Computed values

1. CdSn₂GeO₄ (space group No. 8), pressure: 3 GPa: optB88-vdW volume 15.9 Å³ per atom
2. SnGe₂WO₈ (space group No. 35): PET-MAD-S 1.6 (machine-learned potential) volume 10.6 Å³ per atom
3. SnSi2Ge3 (space group Cm), Imm2 order: PBE volume 24.3 Å³ per atom
4. HfWO₅ (space group No. 6), +3% equibiaxial strain in (100): MACE-MPA-0 (machine-learned potential) volume 15.2 Å³ per atom